rVV10 gives SnMo₂TiS₈ [P2/m] a mean density of states in a window of roughly ±0.4 eV centred on E_F of 0.570 states/eV per atom, an electron spin polarization in an energy window around E_F of 7.95 %, a G_VRH of 25.86 GPa, a modulus of elasticity (Hill average) of 63.80 GPa, a frequency of the highest optical mode at Γ in the computed cell of 345.5 1/cm and a largest on-site spin moment of 0.864 μB. r2SCAN+SOC predicts that GaCu₂Ti [F-43m] has a mean density of states in a window of roughly ±0.2 eV centred on E_F of 0.486 states/eV per atom, an average Fermi velocity of 4.012 10⁵ m/s and an energy per atom referenced to the Fm-3m structure of 62.60 meV per atom. DFT (PBEsol) predicts that ScKGeBr₃Cl₃ [P1] has a static ε_r of 11.0. SG4 gives NbHf₃CN₂ [I4mm] a ΔE_f of -1.27 eV atom⁻¹. GW (G0W0@r2SCAN) gives RuScNaH₆ [F-43m] (same cell size and shape as NaYRuH₆) a theoretical min. direct gap of 3.528 eV. SCAN gives PtRh₂ScB [P4/mmm] a volume per atom of 13.9 Å³/atom. r2SCAN meta-GGA predicts that Sc3ZnGa2 [P4/mmm] has a volume per atom of 18.5 Å³/atom. DFT (PBEsol) predicts that AlK₃P₂ [Ibam] (+2.4% (001) biaxial strain) (remark: doubtful) has a static ε_r of 11.7. vdW-DF predicts that Ti₅Sc [P-62m] has a mean density of states in a window of roughly ±0.2 eV centred on E_F of 1.058 states/eV per atom. rev-vdW-DF2 predicts that CaPtZn2 [P4/mmm] has a theoretical energy band gap of 0.00 eV. PBEsol+DMFT predicts that InMoOCl₄ [C2] has a max. long-lived d moment (PM state) of 0.864 μB and a max. d-shell μ_inst of 1.703 μB. DFT (PBEsol) gives Al₂SnFe₃ [P4/mmm] (same cell size and shape as Fe₃GaAl₂) a mean density of states in a window of roughly ±0.2 eV centred on E_F of 0.856 states/eV per atom, an electron spin polarization in an energy window around E_F of -47.52 % and a largest on-site spin moment of 0.648 μB. DFT (PBEsol) predicts that CoMnTe [F-43m] (uniaxial strain ∥ [111]: -1.5%) (remark: without LO-TO splitting) has a top zone-centre optical mode of 262 1/cm. SevenNet-l3i5 (machine-learned potential) gives ThCr2Si2-type Ni₂BaAs₂ a ΔE_f of -0.68 eV atom⁻¹. DFT (PBEsol) gives Sn2InN [R-3m] a volume per atom of 20.3 Å³/atom. HISS gives GaIn₅As₂Sb₄ [C2] (+4.5% (001) biaxial strain) an elastic strain energy of 38.33 meV per atom and a mean in-plane normal stress in the tension-positive convention of 3.814 GPa.